RPBE ΔSCF on r2SCAN+rVV10 geometries gives a surface Ir atom (bonded to 9 Ir, and to Cl of the adsorbate; level with the adsorbate-free surface's top heavy atom; one of 5 alike) beside the adsorbed product of the step WCl5 → WCl4* + Cl* on bare Ir(111) (coverage 0.98 per nm²) (remark: its lab check passed, but had no case like this; the product may have lower forms) a binding energy of the Ir 4f7/2 photoemission line (zero at the Fermi level, calibrated using one measured line) of 60.53 eV and a XPS chemical shift of Ir 4f7/2 from the substrate component of -0.28 eV.